Q: What does r2SCAN give for In_Sr (9-fold site) in Sr4Ti3O10 (I4/mmm) (25% In substitution)?
A: The lattice parameter a is 3.915 Å, the c is 28.06 Å and the change in cell volume per atom is 0.100 %.

Q: What does MACE-MPA-0 (machine-learned potential) give for the (010) surface of Mn2Fe3Pd (C2/m) (7.0 Å film)?
A: The surface energy per unit area is 2.11 J/m².